DFT results

[r²SCAN] In₄SnZn [P2₁/c]: zinc 3d occupation number per atom = 10, occupied Zn 3d band center relative to the Fermi level = -7.76 eV, indium 5s occupation number per atom = 1.3, occupied In 5s band center relative to the Fermi level = -4.88 eV, indium 5p occupation number per atom = 1.9, occupied In 5p band center relative to the Fermi level = -3.46 eV
[r²SCAN] Ag₂GaLaSn [P4/nmm]: tin 5p occupation number per atom = 3.1, occupied Sn 5p band center relative to the Fermi level = -2.39 eV
[r2SCAN+U] Yb2NpO6 [P42/mnm]: neptunium 5f occupation number per atom = 3.5, normalized first moment of the occupied Np 5f projected density of states about the VBM = -1.64 eV, oxygen 2p occupation number per atom = 4.7, normalized first moment of the occupied O 2p projected density of states about the VBM = -2.32 eV
[r²SCAN] Pt₂Sn₄Y₃ [C2/m]: tin 5p occupation number per atom = 2.9, occupied Sn 5p band center relative to the Fermi level = -3.01 eV